Simulation summary

Calculations on Sc<sub>4</sub>Ir<sub>2</sub>Tl (R-3m) with PET-OMAD-S (machine-learned potential) yield a lowest optical phonon frequency at Γ (imaginary shown as negative) of 79.60 cm^-1. With PET-OMat-S (machine-learned potential), we obtain for Zr<sub>4</sub>RhFe (I422) a lowest optical phonon frequency at Γ (imaginary shown as negative) of 84.10 cm^-1. Calculations on WPt<sub>7</sub> (Fm-3m) with r²SCAN yield a lowest optical phonon frequency at Γ (imaginary shown as negative) of 12.82 cm^-1. With PET-OMat-S (machine-learned potential), we obtain for Mn4Fe2GaGe (Pmmm) (remark: doubtful: it relaxed to a cell whose proportions differ from the given one's by over 8%) a lowest optical phonon frequency at Γ (imaginary shown as negative) of 132.5 cm^-1. With SevenNet-l3i5 (machine-learned potential), we obtain for Al<sub>4</sub>GeO<sub>4</sub> (Cmc2<sub>1</sub>) a lowest optical phonon frequency at Γ (imaginary shown as negative) of 77.41 cm^-1. With r²SCAN, we obtain for HfNbAg (I4mm) a lowest optical phonon frequency at Γ (imaginary shown as negative) of 85.73 cm^-1. With rVV10, we obtain for C<sub>3</sub>H<sub>5</sub>AuIN (P2<sub>1</sub>/m) a lowest optical phonon frequency at Γ (imaginary shown as negative) of 17.26 cm^-1. With SevenNet-0 (machine-learned potential), we obtain for Sr2HgPAs (Cmc21) (remark: doubtful: it relaxed to a cell whose proportions differ from the given one's by over 8%) a lowest optical phonon frequency at Γ (imaginary shown as negative) of 31.33 cm^-1. With HSE06, we obtain for La<sub>4</sub>PTe<sub>2</sub>Se (P2/m) a lowest optical phonon frequency at Γ (imaginary shown as negative) of 65.87 cm^-1. With PBEsol, we obtain for Ga<sub>2</sub>AlSb<sub>2</sub>P (Imm2) a lowest optical phonon frequency at Γ (imaginary shown as negative) of 52.67 cm^-1. With SevenNet-l3i5+D3(BJ) (machine-learned potential), we obtain for LiSb<sub>3</sub>O<sub>4</sub>Cl<sub>2</sub> (Amm2) a lowest optical phonon frequency at Γ (imaginary shown as negative) of 73.08 cm^-1. Calculations on C<sub>7</sub>H<sub>3</sub>IN<sub>4</sub> (P2<sub>1</sub>) with PET-OMAD-S+D3(BJ) (machine-learned potential) yield a lowest optical phonon frequency at Γ (imaginary shown as negative) of -54.89 cm^-1. Calculations on CH<sub>3</sub>F<sub>2</sub>NOS (P-1) (at 0.5 GPa) with PET-OMAD-S+D3(BJ) (machine-learned potential) yield a lowest optical phonon frequency at Γ (imaginary shown as negative) of 60.07 cm^-1. Calculations on Al3N2As (I-4m2) with r²SCAN yield a lowest optical phonon frequency at Γ (imaginary shown as negative) of 148.1 cm^-1. Calculations on Rb<sub>2</sub>Pt<sub>3</sub>S<sub>4</sub> (Fmmm) (-3% biaxial strain in the (001) plane, other dimensions held) with PBEsol yield a lowest optical phonon frequency at Γ (imaginary shown as negative) of 61.02 cm^-1, an ε<sub>∞</sub> (isotropic average) of 6.723 and a static refractive index n(0) averaged over directions of 2.593. With MACE-MPA-0 (machine-learned potential), we obtain for NiPt<sub>7</sub>Sn (Imm2) a lowest optical phonon frequency at Γ (imaginary shown as negative) of 66.35 cm^-1.